Task: estimate the r2SCAN meta-GGA result for polar orthorhombic (Pca21) Hf<sub>0.75</sub>Zr<sub>0.25</sub>O<sub>2</sub> with Sr on 6.25% of the cation sites and compensating vacancies on 3.12% of the O sites (zero external stress, single Hf<sub>23</sub>Zr<sub>7</sub>Sr<sub>2</sub>O<sub>62</sub> SQS cell, concerted ferroelectric switching via tetragonal geometry) (remark: not checked against measurements; the tetragonal structure is distorted).
Answer: switching barrier E<sub>b</sub> 66.4 meV per formula unit, E<sub>reversed</sub> − E<sub>initial</sub> (dopants fixed in place) 64.8 meV per formula unit and P<sub>sp</sub> (half the switching charge along c) 40.4 μC/cm2

Task: estimate the DFT-LDA result for wurtzite ZnO with Ca on 25% of the cation sites ((0001) film at +3% biaxial strain, one quasi-random Zn36Ca12O48 cell, lowest unconstrained path found for polarization reversal in 48 formula units) (remark: not checked against measurements).
Answer: switching barrier E<sub>b</sub> 30.6 meV per formula unit

Q: What does DFT-LDA give for wurtzite GaN with Ca on 16.7% of the cation sites and Zr on 16.7% of the cation sites ((0001) film at -2% biaxial strain, one quasi-random Ga32Ca8Zr8N48 cell, uniform polarization reversal through the layered hexagonal structure) (remark: not checked against measurements)?
A: The switching barrier E<sub>b</sub> is 400.5 meV per formula unit, the E<sub>reversed</sub> − E<sub>initial</sub> (dopants fixed in place) is -2.9 meV per formula unit and the P<sub>sp</sub> (half the switching charge along c) is 125.6 μC/cm2.

Task: estimate the HSE06 on r²SCAN+rVV10 geometries result for polar orthorhombic (Pca21) Hf0.25Zr0.75O2 with Ti on 6.25% of the cation sites (stress-free, one quasi-random Zr23Hf7Ti2O64 cell, uniform polarization reversal with the polar and spacer layers swapping roles) (remark: not checked against measurements; may be too low, as this method's own top may lie elsewhere; another path to the same state is lower).
Answer: switching barrier E<sub>b</sub> 27.3 meV per formula unit

Task: estimate the HSE06 on r²SCAN+rVV10 geometries result for wurtzite AlN with Zn on 16.7% of the cation sites and Si on 16.7% of the cation sites ((0001) film at +2% biaxial strain, one quasi-random Al32Zn8Si8N48 cell, lowest unconstrained path found for polarization reversal in 48 formula units) (remark: not checked against measurements).
Answer: switching barrier E<sub>b</sub> 86.9 meV per formula unit

Task: estimate the r²SCAN+rVV10 result for polar orthorhombic Hf<sub>0.5</sub>Zr<sub>0.5</sub>O<sub>2</sub> with Ce substituting for 12.5% of the cations (-2% biaxially strained (001) film, disorder represented by a single Hf<sub>14</sub>Zr<sub>14</sub>Ce<sub>4</sub>O<sub>64</sub> SQS, concerted polarization flip via Pbcm as the oxygens pass between cations from one side of their plane to the other) (remark: not checked against measurements).
Answer: switching barrier E<sub>b</sub> 131.7 meV per formula unit, E<sub>reversed</sub> − E<sub>initial</sub> (dopants fixed in place) -0.1 meV per formula unit and P<sub>sp</sub> (half the switching charge along c) 70.6 μC/cm2

Task: estimate the r²SCAN+rVV10 result for wz-GaN:Mg,Zr with 16.7% Mg and 16.7% Zr as percentages of all cation sites (ε = -2% (biaxial), (0001) film, Ga<sub>32</sub>Mg<sub>8</sub>Zr<sub>8</sub>N<sub>48</sub> SQS supercell, collective wurtzite-to-wurtzite inversion via the layered-hexagonal geometry) (remark: not checked against measurements).
Answer: switching barrier E<sub>b</sub> 447.4 meV per formula unit, E<sub>reversed</sub> − E<sub>initial</sub> (dopants fixed in place) -1.2 meV per formula unit and P<sub>sp</sub> (half the switching charge along c) 128.9 μC/cm2

Q: What does DFT (PBEsol) give for polar orthorhombic (Pca21) ZrO<sub>2</sub> with Zn on 3.12% of the cation sites and compensating vacancies on 1.56% of the O sites ((111) thin film, -2% epitaxial strain, one Zr<sub>31</sub>ZnO<sub>63</sub> SQS supercell, lowest unconstrained path found for ferroelectric switching of 32 f.u.) (remark: not checked against measurements)?
A: The switching barrier E<sub>b</sub> is 18.3 meV per formula unit.

Task: estimate the r2SCAN meta-GGA result for wz-AlN:Be,Si with 4.17% Be and 4.17% Si as percentages of all cation sites (zero stress, one Al<sub>44</sub>Be<sub>2</sub>Si<sub>2</sub>N<sub>48</sub> SQS supercell, best unconstrained minimum-energy path found for switching 48 f.u.) (remark: not checked against measurements).
Answer: switching barrier E<sub>b</sub> 85.0 meV per formula unit